First-principles data

We ran RPBE//rev-vdW-DF2 on the reaction Ir(EtCp)(chd)* → Ir(cyclo[CH2CHCHCHCHCH])(EtCp)* + H* on Ir(111) precovered with 5.6 CO per nm² (1.61 nm² cell, chd: 1,3-cyclohexadiene) (remark: the reactant is unbound in this method, so this means little) and found that its forward barrier Ea,fwd, referenced to the adsorbed reactant is 0.71 eV.
When the reaction Ru(Me-amd)2(CO)2* → Ru(Me-amd)(CO)2* + Me-amd* on Al-terminated RuAl(100) precovered with 4.3 C2H5 per nm² (1.61 nm² cell, Me-amd: N,N'-dimethylacetamidinate) is calculated with optB88-vdW//rev-vdW-DF2 (remark: the same calculation in rev-vdW-DF2 missed its lab check on clean surfaces' barriers; the barrier may be too high, as the path starts above the reactants' lowest state; only an estimate, as no saddle converged), the forward barrier Ea,fwd, referenced to the adsorbed reactant is 1.74 eV and the saddle-point energy with respect to the gaseous reactant is 0.46 eV.
We ran rev-vdW-DF2 on the reaction AlH3(N(CH3)3)* → AlH2(N(CH3)3)* + H* on Rh(111) precovered with 1.3 hfac per nm² (1.57 nm² cell, hfac: hexafluoroacetylacetonate) (remark: this method missed its lab check on clean surfaces' barriers; it may split as it lands) and found that its forward barrier Ea,fwd, referenced to the adsorbed reactant is 0.05 eV.
When the surface reaction HCHO(ad) → CH2(ad) + O(ad) on ethylbenzene-modified Ru(0001) (1.3 molecules nm⁻²) (1.59 nm² cell, PhEt: ethylbenzene) is calculated with optB88-vdW//rev-vdW-DF2 (remark: the same calculation in rev-vdW-DF2 missed its lab check on clean surfaces' barriers), the forward barrier Ea,fwd, referenced to the adsorbed reactant is 0.89 eV and the activation energy of the reverse reaction from the separately adsorbed products is 1.93 eV.
When the reaction MoCp(CO)2(NO)* → Mo(cyclo[CCHCHCHCH])(CO)2(NO)* + H* on Mo(321) precovered with 1.8 (Cp) per nm² (1.67 nm² cell) is calculated with optB88-vdW//rev-vdW-DF2 (remark: the same calculation in rev-vdW-DF2 missed its lab check on clean surfaces' barriers; an adsorbed state may be short-lived), the forward barrier Ea,fwd, referenced to the adsorbed reactant is 1.04 eV.
We ran RPBE//rev-vdW-DF2 on the reaction Cu(P(CH3)3)(acac)* → Cu(acac)* + P(CH3)3* on Al-terminated θ-CuAl2(001) precovered with 5.5 C2H5 per nm² (1.83 nm² cell, acac: acetylacetonate) (remark: the surface itself rearranges; an adsorbed state may be short-lived; it may split as it lands; the layer rearranges into a higher form than its reference, and a lower one may exist; a lower path, on which other bonds change too, may exist; the reactant is unbound in this method, so this means little) and found that its forward barrier Ea,fwd, referenced to the adsorbed reactant is 3.12 eV.
When the reaction Hf(CH3)Cp2* → Hf(CH3)(Cp)* + (Cp)* on Hf/N-terminated HfN(100) is calculated with optB88-vdW//rev-vdW-DF2 (remark: the same calculation in rev-vdW-DF2 missed its lab check), the forward barrier Ea,fwd, referenced to the adsorbed reactant is 0.99 eV.
We ran rev-vdW-DF2 on loss of one F atom from adsorbed AlHF2 to the surface, forming AlHF* and F*, on Al-terminated NiAl(100) (remark: this method missed its lab check) and found that its forward barrier Ea,fwd, referenced to the adsorbed reactant is 0.47 eV and its saddle-point energy with respect to the gaseous reactant is -2.04 eV.
When the reaction Al(C2H5)Cl* → AlCl* + C2H5* on Al/Cu-terminated η2-CuAl(001) (axes b < c < a) is calculated with optB88-vdW//rev-vdW-DF2 (remark: the same calculation in rev-vdW-DF2 missed its lab check), the forward barrier Ea,fwd, referenced to the adsorbed reactant is 0.59 eV.